First-principles data

| compound | case | functional | remark | mean energy of the second-lowest majority-spin Mo d level in the conduction band (above the valence band edge) [eV] | bottom of the second-lowest majority-spin Mo d level in the conduction band (above the valence band edge) [eV] | top of the second-lowest majority-spin Mo d level in the conduction band (above the valence band edge) [eV] | filling of the second-lowest majority-spin Mo d level in the conduction band [%] | share on Mo of the second-lowest majority-spin Mo d level in the conduction band [%] |
|---|---|---|---|---|---|---|---|---|
| heavily molybdenum-doped SnO₂ (P42/mnm) with 3.12% tin-site substitution (8.6×10²⁰ cm⁻³) | periodic dopants in the neutral charge state, lattice vectors of the r2SCAN-relaxed undoped host, spin-orbit effects omitted | DFT (r2SCAN) | not checked against measurements; dopant states pin the Fermi level, so the carrier count is an estimate | 2.86 | 2.85 | 2.87 | 0.0 | 77 |